Calculations on a LaScGe(100) slab (I4/mmm) (film thickness 6.5 Å) with DFT-r2SCAN yield an electron work function of 3.2 eV.
Calculations on the neutral calcium vacancy in ordered Sr0.5Ca0.5F2 (P4/mmm) (48-atom supercell, elemental reference states) with PW91 (remark: doubtful: it includes the strain energy of another functional's geometry) yield a formation enthalpy of 14.1 eV.
With DFT-PBEsol, we obtain for an ordered In0.25Ga0.75P0.5As0.5(010) slab (Cm) (film thickness 8.0 Å) a γ_surf of 0.7 J m-2.
Calculations on the neutral magnesium vacancy (site 2 of 3) in ordered Mg0.5Zn0.5Se (P3m1) (36-atom supercell, elemental reference states) with DFT-PBE yield a formation enthalpy of 4.8 eV.
With SevenNet-l3i5 (machine-learned potential), we obtain for W4NbMoC6 (Cm) an aggregate shear-wave velocity V_S of 3.631 km s⁻¹ and an elastic Debye temperature θ_D of 547.4 K.
With DFT (LDA), we obtain for KNa2AuO (P4/mmm) a volume of 20 Å³/atom.
Calculations on ordered Sb2Se1.5S1.5 (Cm) with PBE+D3(BJ) yield a mean nearest-neighbour (NN) distance of sulfur for a coordination number of 3 of 2.737 angstrom and a mean nearest-neighbour (NN) distance of selenium for a coordination number of 3 of 2.837 angstrom.
Calculations on a hexagonal LaCl3(0001) slab (film thickness 10.8 Å) with r2SCAN+D4 (remark: doubtful: it includes the strain energy of another functional's geometry) yield a γ_surf of 0.5 J m-2.
Calculations on tetragonal HfO2 with DFT-r2SCAN (remark: doubtful) yield a hole eff. mass (directional harmonic avg.) of 1.240 m_e.
With DFT-PBEsol, we obtain for an ultrathin sheet of ordered W0.5Mo0.5Te0.75Se1.25 a density of electronic states g(E) within roughly 0.4 eV on either side of the Fermi level of 0.246 states/eV per atom and a mixing energy relative to isostructural WMoTe4 and WMoSe4 sheets of -26.48 meV per atom.
Calculations on an ultrathin sheet of ordered SnS1.5Se0.5 (Cm) (3-layer slab) with PBE+D3(BJ) (remark: doubtful) yield an E_vac − E_VBM of 6.0 eV.
With SevenNet-0 (machine-learned potential), we obtain for a monoclinic NaNiO2(100) slab (film thickness 5.0 Å) a γ_surf of 1.2 J m-2.
Calculations on In2Ga4AlSb7 (R3m) with optB88-vdW yield a formation energy of -0.1 eV atom⁻¹.
With DFT-PBEsol, we obtain for a PtCuAl4(100) slab (I422) (film thickness 12.2 Å) a mean nearest-neighbour distance of 2.512 angstrom, a geometric slab thickness excluding atomic radii of 10.70 angstrom and a shortest interatomic distance of 2.470 angstrom.
Calculations on a substitutional boron impurity in a sheet of C (doped with 12.5% boron, biaxially strained in-plane by +2%) with DFT-HSE06 (remark: doubtful) yield a computed largest energy gap near the Fermi level of 0.669 eV, a total spin moment m_s of the cell of 0.125 μB and a highest spin magnetic moment among all atomic sites of 0.031 μB.
With DFT-PBE, we obtain for Y3TlZnAs2P2 (Cmm2) a formation energy referenced to the P-43m phases of Y3TlZnP4 and Y3TlZnAs4 of -0.496 meV per atom.